DFT results

When Ba2 Mg1 O6 Se1 [Fm-3m, No. 225] is calculated with GGA-PBEsol, the Voigt–Reuss–Hill shear modulus is 80.03 GPa, the Young's modulus E in the Hill approximation is 198.8 GPa, the single-crystal elastic constant C11 is 201.0 GPa, the single-crystal elastic constant C12 is 91.98 GPa and the single-crystal elastic constant C44 is 103.5 GPa. When Ag3 Pt1 [C2/m, No. 12] is calculated with EAM (force field), the Voigt–Reuss–Hill shear modulus is 43.70 GPa, the Young's modulus E in the Hill approximation is 118.7 GPa, the νH is 0.358, the polycrystalline longitudinal sound velocity is 3.820 km s⁻¹, the speed of sound (shear waves, polycrystal) is 1.797 km s⁻¹ and the θD from the mean sound velocity is 239.4 K. When TaIrNiZn [I-4m2] is calculated with PET-OMat-S (machine-learned potential), the Voigt–Reuss–Hill shear modulus is 75.42 GPa, the Young's modulus E in the Hill approximation is 203.1 GPa, the single-crystal elastic constant C11 is 259.1 GPa, the single-crystal elastic constant C12 is 200.2 GPa, the single-crystal elastic constant C13 is 184.4 GPa and the single-crystal elastic constant C33 is 333.5 GPa. When CuGa2AsSe2 [Cmc21] is calculated with MACE-MPA-0 (machine-learned potential), the Voigt–Reuss–Hill shear modulus is 19.26 GPa, the Young's modulus E in the Hill approximation is 51.34 GPa, the νH is 0.333, the polycrystalline longitudinal sound velocity is 3.842 km s⁻¹, the speed of sound (shear waves, polycrystal) is 1.922 km s⁻¹ and the θD from the mean sound velocity is 225.2 K. When Cu1 Ga1 Hf4 [P4/mcc, No. 124] is calculated with PET-OMat-S (machine-learned potential), the Voigt–Reuss–Hill shear modulus is 28.91 GPa, the Young's modulus E in the Hill approximation is 79.79 GPa, the single-crystal elastic constant C11 is 153.7 GPa, the single-crystal elastic constant C12 is 94.52 GPa, the single-crystal elastic constant C13 is 92.41 GPa and the single-crystal elastic constant C33 is 134.3 GPa. We ran PET-OMat-S (machine-learned potential) on Bi2 U1 Y1 [P4/mmm, No. 123] and found that its Voigt–Reuss–Hill shear modulus is 23.88 GPa, its Young's modulus E in the Hill approximation is 62.56 GPa, its UBi–YBi mixing energy (Fm-3m endmembers as reference) is 14.52 meV atom⁻¹ and its νH is 0.310. When Fe3Co2Ni5 [P3m1] is calculated with EAM (force field), the Voigt–Reuss–Hill shear modulus is 55.10 GPa, the Young's modulus E in the Hill approximation is 147.3 GPa, the single-crystal elastic constant C11 is 246.6 GPa, the single-crystal elastic constant C12 is 150.0 GPa, the single-crystal elastic constant C13 is 75.20 GPa and the single-crystal elastic constant C33 is 267.4 GPa. We ran r²SCAN on KRuS3 [R-3m] and found that its Voigt–Reuss–Hill shear modulus is 15.83 GPa, its Young's modulus E in the Hill approximation is 41.27 GPa, its single-crystal elastic constant C11 is 103.0 GPa, its single-crystal elastic constant C12 is 55.81 GPa, its single-crystal elastic constant C13 is 12.91 GPa and its single-crystal elastic constant C33 is 28.75 GPa. We ran PET-OMat-S (machine-learned potential) on Ga4Al2PBi4Sb [P1] and found that its Voigt–Reuss–Hill shear modulus is 23.40 GPa, its Young's modulus E in the Hill approximation is 58.94 GPa, its maximum zone-centre phonon frequency ω_max of the modelled cell is 302.1 cm^-1, its Ga4Al2PSb5–Ga4Al2PBi5 mixing energy (R3 endmembers as reference) is -1.281 meV atom⁻¹, its νH is 0.260 and its polycrystalline longitudinal sound velocity is 3.474 km s⁻¹. When Ag2 Mg1 Se4 Ti1 [I-4, No. 82] is calculated with MACE-MPA-0 (machine-learned potential), the Voigt–Reuss–Hill shear modulus is 11.12 GPa, the Young's modulus E in the Hill approximation is 30.49 GPa, the single-crystal elastic constant C11 is 49.74 GPa, the single-crystal elastic constant C12 is 34.86 GPa, the single-crystal elastic constant C13 is 34.86 GPa and the single-crystal elastic constant C33 is 46.75 GPa. When Co1 Fe1 Ga2 Hf2 Ir2 [P-4m2, No. 115] is calculated with SevenNet-0 (machine-learned potential), the Voigt–Reuss–Hill shear modulus is 15.29 GPa, the Young's modulus E in the Hill approximation is 44.71 GPa, the single-crystal elastic constant C11 is 228.9 GPa, the single-crystal elastic constant C12 is 168.0 GPa, the single-crystal elastic constant C13 is 192.1 GPa and the single-crystal elastic constant C33 is 201.1 GPa. When B4 C2 Co3 Rh1 Y2 [C222, No. 21] is calculated with SevenNet-0 (machine-learned potential), the Voigt–Reuss–Hill shear modulus is 52.41 GPa, the Young's modulus E in the Hill approximation is 144.5 GPa, the maximum zone-centre phonon frequency ω_max of the modelled cell is 1245 cm^-1, the YRh2B2C–YCo2B2C mixing energy (I4/mmm endmembers as reference) is 16.85 meV atom⁻¹, the νH is 0.378 and the polycrystalline longitudinal sound velocity is 6.428 km s⁻¹. When Ir2 Mg1 Sn2 [P-3m1, No. 164] is calculated with PET-OMat-S (machine-learned potential), the Voigt–Reuss–Hill shear modulus is 51.63 GPa, the Young's modulus E in the Hill approximation is 135.2 GPa, the single-crystal elastic constant C11 is 172.2 GPa, the single-crystal elastic constant C12 is 80.66 GPa, the single-crystal elastic constant C13 is 81.89 GPa and the single-crystal elastic constant C33 is 241.7 GPa. When Sn2SbSe4 [Fdd2] is calculated with SevenNet-0 (machine-learned potential), the Voigt–Reuss–Hill shear modulus is 9.43 GPa, the Young's modulus E in the Hill approximation is 25.52 GPa, the νH is 0.353, the polycrystalline longitudinal sound velocity is 2.778 km s⁻¹, the speed of sound (shear waves, polycrystal) is 1.324 km s⁻¹ and the θD from the mean sound velocity is 143.1 K. We ran GGA-PBEsol on As4 Ga4 In1 N1 [Cm, No. 8] and found that its Voigt–Reuss–Hill shear modulus is 40.66 GPa, its Young's modulus E in the Hill approximation is 103.2 GPa, its νH is 0.269, its Vickers hardness (empirical model) is 6.140 GPa, its polycrystalline longitudinal sound velocity is 4.770 km s⁻¹ and its speed of sound (shear waves, polycrystal) is 2.683 km s⁻¹. When As2 Bi5 Ga6 In2 Sb1 [Fmm2, No. 42] is calculated with PET-OMAD-S (machine-learned potential), the Voigt–Reuss–Hill shear modulus is 18.99 GPa, the Young's modulus E in the Hill approximation is 49.72 GPa, the maximum zone-centre phonon frequency ω_max of the modelled cell is 212.6 cm^-1, the InGa3AsSb3–InGa3AsBi3 mixing energy (Pmm2 endmembers as reference) is 3.337 meV atom⁻¹, the νH is 0.309 and the polycrystalline longitudinal sound velocity is 3.196 km s⁻¹.